Simulation summary

compound, space group, system, method, remark, result
tetragonal Ti5Se4, "I4/m, No. 87", "La_Ti defect (7-fold site), La doping level: 10%", r²SCAN+SOC, -, density of states within about 0.4 eV of the Fermi energy 0.707 states/eV per atom
(110)-oriented tetragonal YSc2Al surface, "P4mm, No. 99", 4.7 Å thick layer, PBEsol, -, work function Φ 3.22 eV
hexagonal BaPd6Ge4, "P-6m2, No. 187", "Ge_i^0 defect, supercell size: 33 atoms", r2SCAN, -, density of states within about 0.4 eV of the Fermi energy 0.392 states/eV per atom
BaMgAu, P4/nmm, "(101) surface, 4.0 Å film", HSE06, -, calculated bandgap 0.00 eV
(10-10)-oriented trigonal GaAl5 surface, "P-3m1, No. 164", 7.4 Å thick layer, r2SCAN, -, mean nearest-neighbour (NN) spacing 2.748 Å; film thickness t from the outermost nuclear positions 6.352 Å; minimum distance between any two atoms 2.717 Å
Li2GeF6, P42/mnm, "(001) surface, 8.8 Å film", r²SCAN+rVV10, -, surface formation energy 0.46 J m⁻²
Ta2CrRu, Fm-3m, -, r2SCAN, -, a-axis length 6.236 Å
rhombohedral Ta3Ti2V2C7, "R-3m, No. 166", -, PET-OMAD-S (machine-learned potential), -, bulk elastic modulus 280 GPa
CsIrS2, P63/mmc, "neutral Cu interstitial, 32-atom cell", HSE06, -, calculated width of the largest electronic gap close to EF 1.814 eV; calculated energy of the lowest unoccupied state relative to the highest occupied state 0.000 eV
monoclinic SrYO, "C2/m, No. 12", -, MACE-MPA-0 (machine-learned potential), -, formation energy -1.97 eV/atom
MgEr2, I4/mmm, "(001) surface, 13.2 Å film", PBEsol, doubtful, surface formation energy 0.91 J m⁻²
rhombohedral Sn3S4Se2, "R3, No. 146", -, LDA, doubtful: it includes the strain energy of another functional's geometry, formation energy -0.43 eV/atom
(110)-oriented tetragonal PaCl4 surface, "I41/amd, No. 141", 11.7 Å thick layer, HISS, -, electron affinity (EA) 4.81 eV
(10-10)-oriented hexagonal FePt2 surface, "P-62m, No. 189", 12.7 Å thick layer, PBEsol, -, surface formation energy 2.07 J m⁻²
rhombohedral RuCoNi2, "R-3m, No. 166", -, HSE06, doubtful: it includes the strain energy of another functional's geometry, formation energy 0.16 eV/atom
(11-20)-oriented rhombohedral BaSrPtGe surface, "R3m, No. 160", 8.8 Å thick layer, r2SCAN, -, work function Φ 2.62 eV